Crystal	Symmetry	Functional	Result
Zr4Rh2N	Fd-3m	DFT (r2SCAN)	wavelength (dip in reflectance) 490 nm; reflectance (dip in reflectance) 42 %
Ti10Sb6P	P-31m	DFT (r2SCAN)	interband ε2 (3 eV) 12; interband ε2 (5 eV) 12
Sc3Mn2RuGe3	Amm2	DFT (r2SCAN)	net moment 0.00 μB per atom
NaTl2AgF6	R3	DFT (r2SCAN)	energy of formation -2.01 eV per atom